Calculated properties

Q: What does PET-OMAD-S (machine-learned potential) give for trigonal CaYCu₂Ge₂ [P3̄m1, no. 164]?
A: The single-crystal elastic constant C44 is 41.95 GPa, the Poisson's ratio (Voigt–Reuss–Hill average) is 0.262, the polycrystalline longitudinal sound velocity is 4.597 km/s, the S-wave velocity of the polycrystalline material is 2.611 km/s and the Debye temperature from elastic constants is 323.6 K.